DFT results

According to transition-state theory on optB88-vdW//r²SCAN+rVV10 (no better than guessing on published processes), the initial uptake of SnCl4 with no inhibitor on Si(100) (bare, buckled dimers, p(2×2)) vs. Al$_2$O$_3$ (amorphous, 7.2 OH nm⁻²) (precursor partial pressure 10 Pa) (remark: r2SCAN+rVV10 missed its lab check on sticking probabilities; first steps on ideal surfaces, not a film's selectivity; one patch of a glass that a learned potential made; the slab has a lower form; this approach missed its lab check on selectivity; uptake on bare Si may be too high) has a log10 uptake rate ratio (bare Si to Al$_2$O$_3$) at 250 °C of 0.1, a log10 uptake rate ratio (bare Si to Al$_2$O$_3$) at 400 °C of 0.5 and a log10 uptake rate ratio (bare Si to Al$_2$O$_3$) at 550 °C of 1.2.